Calculated properties

We ran r²SCAN+rVV10 on a (100) slab of monoclinic IrAsS₄ (C2/m) (top layer S, then S and IrAs) and found that its energy per unit area to cleave the crystal is 22.2 meV/Å^2 and its azimuthally averaged tensile surface stress is 0.2 N/m. We ran r²SCAN with HSE06 band edges on an O self-interstitial in M-YTaO₄ (growth conditions most conducive to defect formation) and found that its formation energy (charge +2, Fermi level at VBM) is 1.24 eV, its formation energy (charge +1, Fermi level at VBM) is 1.79 eV, its formation energy (charge 0, Fermi level at VBM) is 2.68 eV, its formation energy (charge -1, Fermi level at VBM) is 5.61 eV and its formation energy (charge -2, Fermi level at VBM) is 8.26 eV. We ran r²SCAN with HSE06 band edges on substitutional Mn on the Ta site in orthorhombic NaTa₃O₈ (Ibam) (Wyckoff 8j, x = 0.24, y = 0.26, z = 0) and found that its transition level ε(+1/0) measured from the VBM is 0.80 eV, its transition level ε(+1/0) measured down from the CBM is 3.44 eV, its transition level ε(0/-1) measured from the VBM is 1.22 eV, its transition level ε(0/-1) measured down from the CBM is 3.02 eV, its transition level ε(-1/-2) measured from the VBM is 2.54 eV and its transition level ε(-1/-2) measured down from the CBM is 1.69 eV. When the (01-12) surface of Ca9Sn3O2 (P-3m1) (ending in half a plane of Ca over Ca3Sn3O2, from the bulk band edges) is calculated with r²SCAN, the conduction band minimum below the vacuum level is 1.76 eV.